{"compound": "LaNi4Cd", "space_group": "Pmma", "method": "DFT-r2SCAN", "remark": "the magnetic order is undecided", "net moment [μB/atom]": 0.00}
{"compound": "matlockite-type BaClF", "space_group": "P4/nmm", "method": "DFT-r2SCAN", "net moment [μB/atom]": 0.00}
{"compound": "AcIr", "space_group": "Pm-3m", "method": "DFT-PBE", "net moment [μB/atom]": 0.00}
{"compound": "NaInSe2", "space_group": "R-3m", "method": "r²SCAN+rVV10", "net moment [μB/atom]": 0.00}
{"compound": "BiScGeTe4", "space_group": "P2_1/m", "method": "DFT-r2SCAN", "net moment [μB/atom]": 0.00}
{"compound": "In(IO3)3", "space_group": "P63", "method": "HSE06+D3", "net moment [μB/atom]": 0.00}
{"compound": "Ni3TiS5", "space_group": "P3m1", "method": "DFT-PBE", "net moment [μB/atom]": 0.00}
{"compound": "Ti8CN4", "space_group": "P-4m2", "method": "DFT-r2SCAN", "net moment [μB/atom]": 0.00}